Computed values

## SiO2 on Si0.75Ge0.25(001) strained to Si, Ge atom (bonded to 3 Si at 2.39 to 2.47 Å; 2.0 Å from the defect's centre; 6.6 Å into the Si0.75Ge0.25 from the interface) at a Ge vacancy (charge -1; spin moment 1 μB; 7.7 Å into the Si0.75Ge0.25 from the interface) in a stack
r2SCAN ΔSCF on HSE06 geometries results
remark: atoms' shifts narrowly missed their lab check; one small model of the interface; the alloy is an ordered stand-in; the mean of any spin-split line
Ge 2p core-level shift relative to the same atom in the defect-free structure: -0.79 eV

## GeO2 layer on the (001) surface of germanium, Ge atom (bonded to 1 O at 1.78 Å and 3 Ge at 2.47 to 2.54 Å; 1.5 Å from the defect's centre; 1.2 Å into the Ge from the interface) at an O vacancy (charge 0; 0.1 Å into the amorphous GeO2 from the interface) in a stack
HSE06 ΔSCF results
remark: atoms' shifts narrowly missed their lab check; one small model of the interface
BE(Ge 2p) − mean BE(Ge 2p inside defect-free Ge): 0.64 eV

## HfO2 layer on the (001) surface of germanium, Ge atom (bonded to 3 Ge at 2.50 to 2.54 Å; 0.0 Å from the defect's centre; 0.2 Å into the Ge from the interface) at a Ge dangling bond (backed by three Ge) (charge -1; 0.2 Å into the Ge from the interface) in a stack
PBEsol ΔSCF on HSE06 geometries results
remark: atoms' shifts narrowly missed their lab check; one small model of the interface; includes a wider rearrangement of the stack
Ge 2p core-level shift relative to the same atom in the defect-free structure: -0.64 eV
ΔEB^initial(Ge 2p) vs. the same atom without the defect: -0.56 eV
final-state term of ΔEB(Ge 2p) relative to the same atom in the defect-free model: -0.08 eV